| compound | symmetry | theory | result |
|---|---|---|---|
| Hf2CS MAX phase | P63/mmc | r²SCAN | interband ε2 (0.5 eV) 42; interband ε2 (0.75 eV) 37; interband ε2 (1 eV) 35; interband ε2 (1.25 eV) 30; interband ε2 (1.5 eV) 25; interband ε2 (2 eV) 11 |
| L10 PdCd | - | r²SCAN | shear modulus 46.4 GPa; Young's modulus 124 GPa; Poisson ratio 0.34; density 10.7 g/cm³; hydrostatic bulk modulus 129 GPa; universal anisotropy index 1.0 |